Computed values

Nb2W2S7Se (space group Pm) (-3.6% uniaxial strain along [100], other dimensions held) was studied in GFN1-xTB (tight binding), where its calculated band gap equals 0.00 eV.

Al2 Cd1 Ga2 Mg1 O8 (space group No. 44) (+2% uniaxial strain along [100], other dimensions held) was studied in MS2, where its calculated band gap equals 2.92 eV.

Within hybrid DFT (HSE06), Ca1 O9 Sn3 Sr2 (space group No. 123) (at 4.5 GPa) is found to have a calculated band gap of 3.57 eV.

Within hybrid DFT (HSE06), 1T-SnSe2 (-1.5% uniaxial strain along [0001]) is found to have a calculated band gap of 0.77 eV. Experimentally, unstrained SnSe2 (P-3m1) has a band gap of 1.0 eV.